DFT results

| crystal | space group | case | functional | work function [eV] |
|---|---|---|---|---|
| Fe2Na2OSe2(100) surface | I4/mmm | 6.0 Å film | HSE06 | 3.62 |
| Sn2GeS2Se4 | - | Bi substituting for Sn in a sheet, 16.7% Bi | HSE06 | 6.40 |
| In4PdIrBa2(010) surface | Amm2 | 4.5 Å film | LDA | 2.57 |
| BiZrHf(100) surface | I4mm | 11.2 Å film | r2SCAN | 3.72 |